BaIrO$_4$ in P$\bar{1}$ by r²SCAN (remark: has imaginary modes) -> most imaginary phonon frequency -65 cm-1, highest phonon frequency 802 cm-1
Ba$_3$VO$_6$ in Cmc2$_1$ by r²SCAN (remark: has imaginary modes) -> most imaginary phonon frequency -15 cm-1, highest phonon frequency 847 cm-1